AlCu4 [#11], (001)-oriented surface, 12.7 Å thick / EAM (force field) / surface energy 1.50 J/m²
In2Cu [#142], neutral Va_In (11-fold site), 24-atom cell, Cu-rich growth conditions / SOGGA (remark: doubtful: it includes the strain energy of another functional's geometry) / defect formation energy 1.34 eV
YMnFeGe2 [I-4m2], (100) surface, 3.9 Å film / DFT (PBEsol) / net moment 0.89 μB per atom
Sn4Zn4AsP5Sb2 [#1] / HSE06 hybrid DFT / calculated band gap 0.97 eV